Computed values

| Formula | Space group | Case | Theory | Remark | Result |
|---|---|---|---|---|---|
| Fe on Hf's site in free-standing monolayer 1T-HfSe2 | - | - | rev-vdW-DF2 | - | most stable charge with Fermi level in mid gap -1 e |
| the aqueous cleavage of the Ti-O bond of Ti(OH)2F-OTi(OH)3 (a cluster model of TiO2) by F⁻ | - | 3 further explicit waters, etchant at 1 mol/L, a path on which the metal first binds the new group | ωB97M-V/SMD//B3LYP-D4 | this method missed its lab check; includes the metal's uptake of water; the metal may hold too few waters; forms with a further bridge, which can be much lower, were left out | electronic energy of the product complex relative to the separated reactants -93.1 kJ/mol |
| vacant O site near the interface of amorphous Al2O3 on bixbyite-phase In2O3(001) | - | interface 2, depth 3.1 Å into a-Al2O3, 3 aluminum neighbors | HSE06 | one site in one model; one charge is only metastable; not converged with the cell's size; a lower structure may be missing; this method missed its lab check; includes rebonding | vertical level above valence band of bixbyite In2O3 (charge +1 to +2) 1.81 eV; relaxation energy after the vertical transition (charge +1 to +2) 2.91 eV; mass-weighted displacement ΔQ between the charge states (+2/+1) 13.8 amu^½ Å |
| amorphous phase of In-Ga-Zn-O with 1:4:1 cation stoichiometry | - | In atom (bonded to 5 O; 3.10 Å from the defect) at interstitial H (charge -1; as a hydroxyl; nearest metals Ga at 2.4 Å, Ga at 2.5 Å, Ga at 2.6 Å, Ga at 3.0 Å and In at 3.1 Å) | HSE06 on r2SCAN geometries | such values missed their lab check, which had only other elements; a learned potential made the glass; metals trap two of the electrons, and in HSE06 such forms are almost never as stable as charge +1; the sign means little, as η is near 1 | quadrupole coupling C_Q of ¹¹⁵In -142 MHz |
| amorphous phase of In-Ga-Zn-O with 5:1:6 cation stoichiometry | - | Zn atom (bonded to 5 O; 3.99 Å from the defect) at an O vacancy (charge +2; the missing O was bonded to 4 Zn; nearest metals Zn at 2.0 Å, Zn at 2.1 Å, Zn at 2.1 Å, Zn at 2.3 Å and Ga at 3.3 Å) | r2SCAN | not checked against measurements; a learned potential made the glass; without the cell's charged background, about 0.2 eV higher per unit of positive charge; with the core hole its sign may differ | initial-state Zn 1s binding-energy shift (relative to its element's mean in the defect-free film) -0.41 eV; initial-state Zn 1s binding-energy shift (relative to the same atom without the defect) -0.14 eV |
| hydroxylated α-Al2O3(0001) slab bearing 15.3 bridging OH per square nanometer of surface | - | band of the wag of CH2 bonded to C and Si (mixed with the rock of CH3 bonded to C; twist of CH2 bonded to C and Si; 2 modes per cell) at the reacting site after the step O-H* + Si(nPr)Cl3 → O-Si(nPr)Cl2* + HCl, slab model with a cell area of 1.4 nm² | PBEsol | not checked against measurements; the product may have lower forms; rough, from few k-points | infrared intensity (per cell, summed over both in-plane directions) 27 km/mol |
| amorphous phase of In-Ga-Zn-O with 1:1:4 cation stoichiometry | - | O atom (bonded to 1 In, 1 Ga and 2 Zn at 1.88 to 2.24 Å), defect-free quenched configuration #5 | r2SCAN | such values missed their lab check; a learned potential made the glass | quadrupole coupling C_Q of ¹⁷O 2.89 MHz; field-gradient asymmetry η 0.35 |
| HfO2 | Pca2_1 | strontium at the hafnium position, M_tot = 1 μ_B at q = +1, M_tot = 0 μ_B at q = 0 | HISS | the same atoms are lower as another defect | mass-weighted displacement ΔQ between the charge states (+1/0) 3.37 amu^½ Å; largest displacement of an atom between the charge states (+1/0) 0.20 Å |
| N diffusion along the coincidence interface of Cu(111) with Ta-terminated trigonal Ta2N(0001) | - | 13:9 coincidence cell, rotation angle 13.9°, Ta2N strained by -1.2% and -1.2% | RPBE | the same calculation in r2SCAN missed its lab check; an idealized interface; some host atoms leave their sites in the lowest form; may depend on the cell's width | migration barrier of the interstitial N (along [-101]) 1.06 eV; migration barrier of the interstitial N (along [1-21]) 1.06 eV |
| an intermediate of the gas-phase reaction CoCp2 + Si(OCH3)(OSiH3)3 → Co(CH3O)Cp + Si(OSiH3)3(cyclo[CHCHCHCHCH]) | - | doublet, with both the old and the new bonds; second reactant: a molecular model of a methoxy group; surface modeled: silica | r2SCAN-D4//ωB97X-D3(BJ) | not checked against measurements | enthalpy at 298 K relative to the separated reactants 121.6 kJ/mol |
| hexagonal BN | - | complex of the nitrogen vacancy and hydrogen in an interstitial position, at the measured lattice, charge 0, atom: N with 3 B at 1.46 to 1.51 Å, 2.4 Å from the defect | r2SCAN | the vacancy's electrons may be shared out unevenly | Bader charge of N (ground state) -2.19 e; change in the Bader charge of N (from the perfect crystal) 0.03 e |
| hydrogen-terminated germanium (100)-(2×1) with one hydrogen atom at each end of every dimer | - | band of the bend of GeH bonded to three Ge (6 modes per cell) at the reacting site after the step Ge-H* + Hf(NMe2)4 → Ge-Hf(NMe2)3* + HNMe2, slab model with a cell area of 1.3 nm² | PBEsol | not checked against measurements; the product may have lower forms | infrared intensity (per cell, field normal to the surface) 0.9 km/mol |